Computed values

At the AM05 level, YGaH₆ (#225) shows a formation energy per atom of 0.02 eV atom⁻¹.
According to GFN1-xTB (tight binding), B4NP2As (P3m1) (at 10 GPa) has a volume of 10.3 Å³/atom.
At the GGA-PBEsol level, Zr3Ni4Ge2Si2 (Immm) shows a compression modulus of 177 GPa.
At the HSE level, LaYGeN₂O₂ (#156) shows a calculated band gap of 2.74 eV.